Within r²SCAN+rVV10, hexagonal tantalum disilicide is found to have a V<sub>zz</sub>(Ta) of 6.86 10²¹ V/m², a Ta quadrupolar asymmetry parameter η<sub>Q</sub> of 0.86, a highest nuclear quadrupole resonance (NQR) frequency of ¹⁸¹Ta of 103.73 MHz and a ¹⁸¹Ta quadrupolar coupling constant C<sub>Q</sub> of 525.50 MHz.
Within r²SCAN+rVV10, tetragonal TaPt (P4/mmm) (element: Ta) is found to have a V<sub>zz</sub>(Ta) of -10.14 10²¹ V/m², a Ta quadrupolar asymmetry parameter η<sub>Q</sub> of 0.00, a ¹⁸¹Ta quadrupolar coupling constant C<sub>Q</sub> of 777.28 MHz and a highest nuclear quadrupole resonance (NQR) frequency of ¹⁸¹Ta of 166.56 MHz.